First-principles data

Formula  Space group  System  Method  Remark  DOS within ~0.4 eV of EF [states/eV per atom]
LaZnIn  P63mc  Cd substituting for Zn, 1 in 8  HSEsol  -  0.181
tetragonal Ca2Pt3AgGe4  P-4m2, tetragonal  -  rVV10  -  0.456
Ti3Ta2Ge3  P63/mcm  -  PBEsol  -  0.730
tetragonal Sr2Pd5P2  P4/mmm, tetragonal  V_Sr[0] (16-fold site), calculated in a cell of 36 atoms  BEEF-vdW  -  0.430
cubic MgHfNi4  F-43m, cubic  V_Ni[0], calculated in a cell of 24 atoms  mBEEF  -  0.733
tetragonal Ag6GaSn  P4/mmm, tetragonal  Cd_Ag (next to 8 Ag and 4 Ga), 1 out of 24  HSE06  doubtful  0.228
HfZrTi2Si8  Pmm2  Sc substituting for Zr, 1 in 4  r2SCAN  -  0.233
triclinic Pt2Pd4GeSi2  P1, triclinic  Cu_Pt (3-fold site), 1 out of 6  PBEsol  -  0.178